First-principles data

Within r2SCAN, the (0001) surface plane of Fe6ZrGe4 [No. 166] (6.6 Å thick) (remark: not the ground state) is found to have a work function of 5.11 eV.

Within PET-OMAD-S+D3(BJ) (machine-learned potential), BaAgBiS3 [No. 11] is found to have a shear modulus (Hill average) of 27.69 GPa, a Young's modulus (Hill average) of 70.43 GPa, a Poisson's ratio (Hill average) of 0.272, a longitudinal speed of sound in a polycrystal of 3.740 km/s, a transverse speed of sound in a polycrystal of 2.094 km/s and an elastic Debye temperature of 240.2 K.